{"compound": "TiSi(010)/Si(110) contact with Se dopant atoms on interfacial Si sites", "system": "1.59×10¹⁴ per cm²", "method": "HSE06", "remark": "an idealized interface; the same calculation in r2SCAN failed its lab check", "change in electron barrier height upon doping [eV]": -0.09}
{"compound": "Br impurity in Co at T = 550 K", "method": "r2SCAN", "grain boundary segregation free energy [eV]": -1.515, "E_seg,min [eV]": -1.572, "misfit volume ΔV [Å³]": 7.688}
{"compound": "BaSnO3–LaYO3 heterointerface, (001) orientation, at the in-plane lattice constant of BaSnO3", "method": "a dielectric-dependent hybrid+SOC", "remark": "this method failed a lab check: barrier for electrons", "conduction band offset of LaYO3 with respect to BaSnO3 [eV]": 4.377}
{"compound": "TiGe2(111) (Fddd)/Sc2Te3(001) (Fddd)", "method": "r2SCAN+rVV10 with HSE06 band edges", "remark": "this method failed a lab check: a barrier's change between two metals on one substrate", "n-type Schottky barrier [eV]": 0.19, "p-type Schottky barrier [eV]": 0.14}
{"compound": "Fm-3m NaI(110) on R-3m SrCN2(01-12)", "method": "r2SCAN+rVV10 with HSE06 band edges", "valence band offset of NaI with respect to SrCN2 [eV]": -0.29, "conduction band offset of NaI with respect to SrCN2 [eV]": -0.23}
{"compound": "PtSn4/4H-SiC(0001) stack", "method": "r2SCAN with HSE06 band edges", "remark": "this method failed its lab check", "n-type Schottky barrier [eV]": 1.27, "p-type Schottky barrier [eV]": 1.87}
{"compound": "Ga0.3125Al0.6875Sb–In0.0625Al0.9375As0.375Sb0.625 heterointerface, (001) orientation, at the in-plane lattice constant of InAs", "method": "HSE06+SOC", "conduction band offset of In0.0625Al0.9375As0.375Sb0.625 with respect to Ga0.3125Al0.6875Sb [eV]": -0.194, "valence band offset of Ga0.3125Al0.6875Sb with respect to In0.0625Al0.9375As0.375Sb0.625 [eV]": 0.298, "computed band gap Eg of Ga0.3125Al0.6875Sb [eV]": 1.298, "computed band gap Eg of In0.0625Al0.9375As0.375Sb0.625 [eV]": 1.402}
{"compound": "crystalline Ni on a-HfSiO4", "method": "r2SCAN", "remark": "a learned potential made the glass; this method failed its lab check", "effective work function (EWF) [eV]": 4.835}
{"compound": "O_i at the CoSi2(111)/Si(111) interface, type B", "system": "1.95×10¹⁴ per cm²", "method": "r2SCAN", "remark": "the contact is strongly strained; an idealized interface; this method failed its lab check", "energy change on moving from the main interface site to an interstitial site in the bulk of silicon [eV]": -0.04, "energy of an interstitial at the interface relative to the main interface site [eV]": 0.00, "energy of the interstitial configuration in the interior of the CoSi2 layer, measured from the primary interface site [eV]": 1.16}
{"compound": "La(001) on top of YF3(010) (β-YF3 type)", "method": "r2SCAN+rVV10 with HSE06 band edges", "n-type Schottky barrier [eV]": 2.22}
{"compound": "monolayer BiOBr on a NbSe2 electrode", "method": "r2SCAN+rVV10 with HSE06 band edges", "remark": "this method failed a lab check: a barrier's change between two contacts, against spectra", "p-type Schottky barrier [eV]": 2.23}
{"compound": "LaS on InP(001)", "method": "r2SCAN", "interface energy per unit area [J/m^2]": 0.14}
{"compound": "YSi(001) (Cmcm)/BeO(10-10) (P6_3mc)", "method": "r2SCAN+rVV10 with HSE06 band edges", "remark": "this method failed a lab check: a barrier's change between two metals on one substrate", "n-type Schottky barrier [eV]": 4.04, "p-type Schottky barrier [eV]": 5.55}
{"compound": "largely disordered SrW on a-HfO2, interfacial oxygen 2 nm⁻²", "method": "r2SCAN", "remark": "a learned potential made the glass", "work function of the separated electrode [eV]": 2.724, "unrelaxed work of separation [J/m^2]": 2.988}
{"compound": "O in place of As at the interface of ErAs(001) on GaAs(001), ending in As", "system": "1.56×10¹⁴ per cm²", "method": "r2SCAN", "remark": "a lone dopant may differ; an idealized interface; this method failed its lab check on Si and Ge", "ΔE (substituting for As in bulk GaAs, relative to the main interface site) [eV]": 3.03, "energy change on moving the impurity from the main interface site to the As site in the 7th atomic layer of GaAs [eV]": 2.79, "E_rel (replacing As, GaAs atomic layer 3, ref. main interface site) [eV]": 1.67, "relative energy E_rel at the arsenic site in the 1st atomic plane of GaAs (main interface site taken as zero) [eV]": 2.20, "relative energy E_rel at the arsenic site in the 1st atomic plane of ErAs (main interface site taken as zero) [eV]": 0.00, "ΔE (substituting for As in bulk ErAs, relative to the main interface site) [eV]": 1.19}
{"compound": "N in place of Si at the interface of MoSi2(110) on Si(111)", "system": "1.95×10¹⁴ per cm²", "method": "HSE06", "remark": "another sort of site lies lower; the contact is strongly strained; an idealized interface; the same calculation in r2SCAN failed its lab check", "segregation energy E_seg from the MoSi2 interior [eV]": -3.71}
{"compound": "Nb(110) on top of Nb2C(01−11) (anti-CdI2 type)", "method": "r2SCAN+rVV10", "reversible work per unit area to separate the interface into two free surfaces [J/m^2]": 4.16, "min(W_sep, 2γ_metal) [J/m^2]": 4.16, "Young–Dupré contact angle [deg]": 47, "separation between the metal and substrate slabs [Å]": 2.23}
{"compound": "Imma BaAg2(112) on Pbcn Rh2S3(010)", "method": "r2SCAN+rVV10", "remark": "this method failed a lab check: work of separation", "work per unit area to separate the interface into two free surfaces [J/m^2]": 1.94}
{"compound": "largely disordered Au3Re on amorphous ZrO2 with 7 O/nm² between them", "method": "r2SCAN", "remark": "a learned potential made the glass; this method failed its lab check", "effective work function (EWF) [eV]": 5.794}
{"compound": "NbSi2 on GaSb(110)", "method": "r2SCAN", "interface energy per unit area [J/m^2]": 1.53}
{"compound": "F in an interstitial site at the interface between TiSi(101) and the Si(001) substrate", "system": "1.69×10¹⁴ per cm²", "method": "r2SCAN", "remark": "another sort of site lies lower; an idealized interface; this method failed its lab check", "segregation energy from bulk Si [eV]": -1.35, "segregation energy E_seg from the TiSi interior [eV]": -1.92, "relative solute energy in bulk TiSi (solute in bulk Si taken as zero) [eV]": 0.58, "change in electron barrier height upon doping [eV]": 0.02}
{"compound": "SnF3(111) (Fm-3m)/Mg2Sn(111) (Fm-3m)", "method": "r2SCAN+rVV10 with HSE06 band edges", "valence band offset of SnF3 with respect to Mg2Sn [eV]": -3.84, "conduction band offset of SnF3 with respect to Mg2Sn [eV]": 0.09}
{"compound": "AlP(110) (F-43m)/Zn2V2O7(021) (C2/m)", "method": "r2SCAN+rVV10 with HSE06 band edges", "valence band offset of AlP with respect to Zn2V2O7 [eV]": 2.11, "conduction band offset of AlP with respect to Zn2V2O7 [eV]": 0.92}
{"compound": "PtGe(101) (Pnma)/InGaZnO4(11-20) (R3m)", "method": "r2SCAN+rVV10 with HSE06 band edges", "remark": "this method failed a lab check: a barrier's change between two metals on one substrate", "n-type Schottky barrier [eV]": 0.49, "p-type Schottky barrier [eV]": 2.49}
{"compound": "a-Ta0.9Nb0.1O2.14N0.24/monolayer WSe2", "method": "dielectric-dependent PBE0", "remark": "a learned potential made the glass; this method failed its lab check", "computed band-gap energy of the gate insulator [eV]": 4.583}
{"compound": "AlAs(110) (F-43m)/ZnSe(110) (F-43m)", "method": "r2SCAN+rVV10", "valence band offset of AlAs with respect to ZnSe [eV]": 0.49, "experimental value": "the interface of AlAs with ZnSe: valence band offset 0.2 eV (in size, (001) face, Se-rich interface)"}
{"compound": "crystalline ZrN on a-HfO2, interfacial oxygen 2 nm⁻²", "method": "r2SCAN with HSE06 band edges", "remark": "a learned potential made the glass; doubtful", "p-type Schottky barrier [eV]": 3.973}
{"compound": "Lu3Pt on amorphous Al2O3", "method": "r2SCAN", "remark": "a learned potential made the glass; this method failed a lab check: effective work function on HfO₂", "effective work function (EWF) [eV]": 3.349}
{"compound": "monolayer MoTe2 on a NiSi2(110) electrode", "method": "r2SCAN+rVV10 with HSE06 band edges", "remark": "this method failed a lab check: a barrier's change between two contacts, against spectra", "n-type Schottky barrier [eV]": 0.797, "p-type Schottky barrier [eV]": 0.578}
{"compound": "MoS2(0001) (R3m) deposited on NaCl(100) (Fm-3m)", "method": "r2SCAN+rVV10", "work per unit area to separate the interface into two free surfaces [J/m^2]": 0.24, "shortest interatomic distance across the interface [Å]": 3.52, "interface dipole [eV]": 0.10}
{"compound": "Cu3Se2O6Cl2 homobilayer", "method": "r2SCAN+rVV10", "remark": "this method failed a lab check: normal stiffness", "normal stiffness per unit area [GPa/nm]": 50.8}
{"compound": "Eu/AlGaAs2(110) stack", "method": "r2SCAN", "interface energy per unit area [J/m^2]": -2.50}